{"formula": "trigonal KSrTlCl6", "sg": "P312, No. 149", "xc": "DFT-HSE06", "computed energy gap [eV]": 3.8}
{"formula": "orthorhombic SrCuAl3", "sg": "Fmm2, No. 42", "xc": "DFT-HSE06", "computed energy gap [eV]": 0.0}
{"formula": "orthorhombic SnSiO4", "sg": "Cmmm, No. 65", "case": "+1% uniaxial strain along [001]", "xc": "v2-sregTM", "computed energy gap [eV]": 2.5}
{"formula": "orthorhombic Li5NCl2", "sg": "Immm, No. 71", "case": "on the lattice of Li5NBr2", "xc": "DFT-HSE06", "computed energy gap [eV]": 3.2}
{"formula": "trigonal VZrS3Te", "sg": "P3m1, No. 156", "case": "on the lattice of HfZrS3Te", "xc": "r2SCAN+D3(BJ)", "computed energy gap [eV]": 0.0}
{"formula": "trigonal SnCdTe2", "sg": "P3m1, No. 156", "case": "-1.5% biaxial strain in the (0001) plane", "xc": "HSEsol", "computed energy gap [eV]": 0.4}
{"formula": "rhombohedral NbBSe", "sg": "R-3m, No. 166", "case": "-0.75% uniaxial strain along [1-100]", "xc": "optB88-vdW", "computed energy gap [eV]": 0.0}
{"formula": "orthorhombic RbLiTa2O6", "sg": "Pmm2, No. 25", "case": "on the lattice of KLiTa2O6", "xc": "DFT (LDA)", "computed energy gap [eV]": 2.1}
{"formula": "tetragonal MgAg2HfTe4", "sg": "I-42m, No. 121", "xc": "B3PW91", "computed energy gap [eV]": 2.3}
{"formula": "orthorhombic KTlSeS", "sg": "Ima2, No. 46", "xc": "optB88-vdW", "computed energy gap [eV]": 1.1}
{"formula": "rhombohedral CdCo3O4", "sg": "R3m, No. 160", "xc": "PBEsol+DMFT", "remark": "not the ground state", "computed energy gap [eV]": 1.5}
{"formula": "orthorhombic HfAuAl", "sg": "Amm2, No. 38", "xc": "DFT-HSE06", "computed energy gap [eV]": 0.0}
{"formula": "orthorhombic HfSnGe2O8", "sg": "Cmmm, No. 65", "xc": "DFT-HSE06", "computed energy gap [eV]": 3.7}
{"formula": "Cd3ZnSe4", "sg": "R3m", "case": "at 3 GPa", "xc": "optB88-vdW", "computed energy gap [eV]": 0.6}
{"formula": "orthorhombic Ti3Ru", "sg": "Immm, No. 71", "case": "+2% biaxial strain in the (001) plane, other dimensions held", "xc": "DFT-HSE06", "computed energy gap [eV]": 0.0}
{"formula": "CaPbCdO2Br2", "sg": "Cm", "xc": "DFT-HSE06", "computed energy gap [eV]": 3.9}